At the MS0 level, NbRhGe [F-43m] shows a hole mass (harmonic mean over directions) of 0.435 m_e. According to DFT (PBEsol), the yttrium scandium fluoride YScF6 [Fm-3m] (remark: doubtful) has a hole mass (harmonic mean over directions) of 3.920 m_e. According to GLLB-SC, ordered Mg0.75Hg0.25S [P-43m] has a hole mass (harmonic mean over directions) of 0.642 m_e. At the DFT-LDA level, the barium strontium arsenide BaSr8As6 [R-3] shows a hole mass (harmonic mean over directions) of 0.250 m_e. According to DFT (PBEsol), La2AlInO6 [P21/c] has a hole mass (harmonic mean over directions) of 1.432 m_e, a shear modulus (Hill average) of 76.14 GPa, a Young's modulus (Hill average) of 198.4 GPa, a Poisson's ratio (Hill average) of 0.303 and a longitudinal speed of sound in a polycrystal of 6.246 km/s. According to r²SCAN+D3(BJ), CuNCO [Cmcm] has a hole mass (harmonic mean over directions) of 1.125 m_e and a highest zone-centre vibration of the computed cell of 2158 cm⁻¹. According to DFT (PBEsol), CuHg2As2O8 [P-1] (remark: doubtful) has a hole mass (harmonic mean over directions) of 3.662 m_e. At the AM05 level, ordered In0.5Ga0.5S0.5Te0.5 [Pm] shows a hole mass (harmonic mean over directions) of 0.661 m_e.